DFT results

trigonal potassium hexacyanoplatinate [No. 162] was studied in r²SCAN+rVV10, where its crystal density equals 2.29 g/cm³, its formation energy ΔEcp relative to the most competing phases equals 231 meV per atom and its cohesive energy Ec equals 5.53 eV per atom. monoclinic Ti7Zr5O24 [No. 7] was studied in r2SCAN meta-GGA, where its crystal density equals 5.05 g/cm³, its formation energy ΔEcp relative to the most competing phases equals 13 meV per atom and its cohesive energy Ec equals 7.08 eV per atom. CaHo2ZrN4 [Fmm2] was studied in r2SCAN meta-GGA, where its crystal density equals 7.72 g/cm³ and its formation energy ΔEcp relative to the most competing phases equals 33 meV per atom. Within r2SCAN meta-GGA, monoclinic Sc5Te2 [No. 15] is found to have a crystal density of 4.53 g/cm³, a formation energy ΔEcp relative to the most competing phases of 127 meV per atom, a cohesive energy Ec of 4.19 eV per atom and a density of states at the Fermi level of 0.97 per eV per atom. cubic Pt32N [No. 215] (non-spin-polarized) was studied in r2SCAN meta-GGA, where its crystal density equals 20.77 g/cm³, its cohesive energy Ec equals 5.60 eV per atom and its density of states at the Fermi level equals 1.546 per eV per atom. hexagonal Os3Th7 [No. 186] was studied in r2SCAN meta-GGA, where its crystal density equals 13.22 g/cm³, its formation energy ΔEcp relative to the most competing phases equals -51 meV per atom, its cohesive energy Ec equals 6.94 eV per atom and its density of states at the Fermi level equals 0.93 per eV per atom. orthorhombic GeRu3O8 [No. 71] was studied in r2SCAN meta-GGA, where its crystal density equals 6.76 g/cm³, its formation energy ΔEcp relative to the most competing phases equals 28 meV per atom, its cohesive energy Ec equals 5.11 eV per atom and its density of states at the Fermi level equals 0.12 per eV per atom. Within r²SCAN+rVV10, BiIn3Se2 [I4/mmm] is found to have a crystal density of 7.36 g/cm³, a formation energy ΔEcp relative to the most competing phases of 61 meV per atom, a cohesive energy Ec of 3.04 eV per atom and a density of states at the Fermi level of 0.32 per eV per atom. tetragonal W8Ti7 [No. 136] was studied in revTPSS, where its crystal density equals 12.40 g/cm³ and its density of states at the Fermi level equals 0.89 per eV per atom. Ba2Ca2Bi3 [Fdd2] was studied in r²SCAN+rVV10, where its crystal density equals 6.29 g/cm³, its formation energy ΔEcp relative to the most competing phases equals 80 meV per atom, its cohesive energy Ec equals 3.42 eV per atom and its density of states at the Fermi level equals 0.87 per eV per atom. palladosilicide (dipalladium silicide) was studied in r2SCAN meta-GGA, where its crystal density equals 9.45 g/cm³, its formation energy ΔEcp relative to the most competing phases equals -102 meV per atom, its cohesive energy Ec equals 4.97 eV per atom and its density of states at the Fermi level equals 0.19 per eV per atom. Experimentally, Pd2Si (P-62m) has a density of 9.59 g/cm³. Hf6Co16Si7 [Fm-3m] was studied in r2SCAN meta-GGA, where its crystal density equals 10.20 g/cm³, its formation energy ΔEcp relative to the most competing phases equals -65 meV per atom, its cohesive energy Ec equals 5.66 eV per atom and its density of states at the Fermi level equals 0.39 per eV per atom. Within r²SCAN+rVV10, monoclinic FeSrTeO6 [No. 5] is found to have a crystal density of 5.02 g/cm³, a formation energy ΔEcp relative to the most competing phases of -12 meV per atom and a cohesive energy Ec of 4.79 eV per atom. rhombohedral MnMg3O4 [No. 166] was studied in r²SCAN+U, where its crystal density equals 4.10 g/cm³ and its formation energy ΔEcp relative to the most competing phases equals 13 meV per atom. Within r2SCAN meta-GGA, orthorhombic Zn3Pd2Ba3 [No. 63] is found to have a crystal density of 6.17 g/cm³, a formation energy ΔEcp relative to the most competing phases of 22 meV per atom, a cohesive energy Ec of 2.79 eV per atom and a density of states at the Fermi level of 0.56 per eV per atom. tetragonal Co9SmSi4 [No. 140] was studied in r2SCAN meta-GGA, where its crystal density equals 7.74 g/cm³, its formation energy ΔEcp relative to the most competing phases equals -2 meV per atom and its density of states at the Fermi level equals 0.35 per eV per atom. In the lab, Co9SmSi4 (I4/mcm) shows a density of 7.553 g/cm³ (Ce2Ni17Si9 type, powder, X-ray density, X-ray Rietveld refinement). matlockite-type strontium fluoride chloride was studied in r²SCAN+rVV10, where its crystal density equals 4.05 g/cm³, its formation energy ΔEcp relative to the most competing phases equals -63 meV per atom and its cohesive energy Ec equals 5.06 eV per atom. Within r2SCAN meta-GGA, tetragonal Pd3Sc5 [No. 123] is found to have a crystal density of 5.78 g/cm³, a formation energy ΔEcp relative to the most competing phases of 55 meV per atom, a cohesive energy Ec of 4.72 eV per atom and a density of states at the Fermi level of 0.61 per eV per atom. Within r2SCAN meta-GGA, monoclinic Co3NaO6 [No. 12] is found to have a crystal density of 4.37 g/cm³, a formation energy ΔEcp relative to the most competing phases of 10 meV per atom and a cohesive energy Ec of 4.58 eV per atom. orthorhombic In2CdGeN4 [No. 31] was studied in r2SCAN meta-GGA, where its crystal density equals 6.80 g/cm³, its formation energy ΔEcp relative to the most competing phases equals -3 meV per atom and its cohesive energy Ec equals 3.70 eV per atom. cubic barium monosulfide [No. 221] was studied in r²SCAN+rVV10, where its crystal density equals 5.08 g/cm³, its formation energy ΔEcp relative to the most competing phases equals 158 meV per atom and its cohesive energy Ec equals 4.94 eV per atom. As measured, BaS (Fm-3m) has a cohesive energy of 218 kcal/mol. As measured, BaS (cubic, Fm-3m) has a density of 4.25 g/cm³ (298 K). half-Heusler BiPtHo was studied in r2SCAN meta-GGA, where its crystal density equals 12.73 g/cm³, its formation energy ΔEcp relative to the most competing phases equals -186 meV per atom and its density of states at the Fermi level equals 0.02 per eV per atom. Within r²SCAN+rVV10, BaSrBiSbO6 [R3] is found to have a crystal density of 7.13 g/cm³, a formation energy ΔEcp relative to the most competing phases of 17 meV per atom and a cohesive energy Ec of 4.93 eV per atom. Within r²SCAN+rVV10, tetragonal IrBa2O4 [No. 139] is found to have a crystal density of 8.31 g/cm³, a formation energy ΔEcp relative to the most competing phases of 7 meV per atom, a cohesive energy Ec of 5.54 eV per atom and a density of states at the Fermi level of 0.35 per eV per atom.